Simulation summary

Within r2SCAN meta-GGA, a (001)-oriented BaCaSi surface (space group Pnma, No. 62) is found to have a γ_surf of 0.62 J/m^2. Within r2SCAN meta-GGA, a (10-13)-oriented Co3Ni6Pd2H5 surface (space group P-3m1, No. 164) is found to have a γ_surf of 1.57 J/m^2. Within r2SCAN+U, the (101) surface of Fe3BO6 (space group Pnma) is found to have a γ_surf of 1.27 J/m^2. Within r2SCAN meta-GGA, a (103)-oriented SrBeI4 surface (space group I41/a, No. 88) is found to have a γ_surf of 0.11 J/m^2. Within r2SCAN+rVV10, a (0001)-oriented Zr3TaS8 surface (space group R-3m, No. 166) is found to have a γ_surf of 0.16 J/m^2. In experiments on Al2O3 (phase not stated), the mean surface energy is 0.905 J/m² (polycrystal). a (100)-oriented alumina surface (space group P4/m, No. 83) was studied in r2SCAN meta-GGA, where its γ_surf equals 1.26 J/m^2. a (0001)-oriented Ge6As2Te9 surface (space group R3m, No. 160) was studied in r2SCAN+rVV10, where its γ_surf equals 0.18 J/m^2. a (11-23)-oriented CdInSbTe surface (space group R3m, No. 160) was studied in r2SCAN+rVV10, where its γ_surf equals 0.39 J/m^2. Within r2SCAN meta-GGA, a (100)-oriented NaCrP2S6 surface (space group P21/c, No. 14) is found to have a γ_surf of 0.06 J/m^2. a (10-10)-oriented Al3BC3 surface (space group P63/mmc, No. 194) was studied in r2SCAN meta-GGA, where its γ_surf equals 1.67 J/m^2. Within r2SCAN+U, a (10-12)-oriented 4H-barium manganite surface is found to have a γ_surf of 1.16 J/m^2. a (210)-oriented NaBiTc2O6 surface (space group Pmn21, No. 31) was studied in r2SCAN+rVV10, where its γ_surf equals 1.50 J/m^2. Within r2SCAN meta-GGA, the (100) surface of Mn2Co4B3 (space group Pmma) is found to have a γ_surf of 2.50 J/m^2. Within r2SCAN meta-GGA, a (001)-oriented Li3GeS2 surface (space group P2/m, No. 10) is found to have a γ_surf of 0.27 J/m^2. a (114)-oriented Fe3Ge surface (space group I4/mmm, No. 139) was studied in r2SCAN+rVV10, where its γ_surf equals 2.16 J/m^2. The (011) surface of AgAsSe (space group Pnma) was studied in r2SCAN+rVV10, where its γ_surf equals 0.42 J/m^2. Within r2SCAN+U, a (10-1)-oriented La6Cr6O17 surface (space group C2, No. 5) is found to have a γ_surf of 1.63 J/m^2. The (100) surface of NaLiHgGe (space group P-1) was studied in r2SCAN+rVV10, where its γ_surf equals 0.43 J/m^2. Within r2SCAN+rVV10, the (100) surface of SnGeSeS (space group P21/m) is found to have a γ_surf of 0.23 J/m^2. a (0001)-oriented Ba4ZrIr2O12 surface (space group R-3m, No. 166) was studied in r2SCAN meta-GGA, where its γ_surf equals 0.48 J/m^2. a (20-21)-oriented Ti2AlC MAX phase surface was studied in r2SCAN meta-GGA, where its γ_surf equals 2.19 J/m^2. The (012) surface of NbNiGe (space group Pnma) (no spin) was studied in r2SCAN meta-GGA, where its γ_surf equals 2.20 J/m^2. a (10-12)-oriented KBa2RuNb2O9 surface (space group P63/mmc, No. 194) was studied in r2SCAN meta-GGA, where its γ_surf equals 1.17 J/m^2. Within r2SCAN+U, the (100) surface of MnThO3 (space group Pnma) is found to have a γ_surf of 1.00 J/m^2. Within r2SCAN+U, the (100) surface of KCuNiF6 (space group F-43m) (remark: may be polar) is found to have a γ_surf of 0.59 J/m^2. a (110)-oriented Mn2RhO6 surface (space group P42/mnm, No. 136) was studied in r2SCAN meta-GGA, where its γ_surf equals 1.28 J/m^2. Within r2SCAN meta-GGA, a (10-10)-oriented Nb3Mn3ZnGeSi surface (space group P-6, No. 174) is found to have a γ_surf of 2.06 J/m^2. The (100) surface of Sn(PO4)Cl (space group C2/c) was studied in r2SCAN meta-GGA, where its γ_surf equals 0.85 J/m^2. Within r2SCAN meta-GGA, a (211)-oriented pentatungsten trisilicide surface (space group I4/mcm, No. 140) is found to have a γ_surf of 2.45 J/m^2. a (01-12)-oriented W2Re10C7 surface (space group R-3m, No. 166) was studied in r2SCAN meta-GGA, where its γ_surf equals 3.75 J/m^2. Within r2SCAN meta-GGA, a (011)-oriented NaBaAlWO6 surface (space group P1, No. 1) is found to have a γ_surf of 0.67 J/m^2. a (10-11)-oriented MnFe3Si4 surface (space group R3, No. 146) was studied in r2SCAN meta-GGA, where its γ_surf equals 1.95 J/m^2.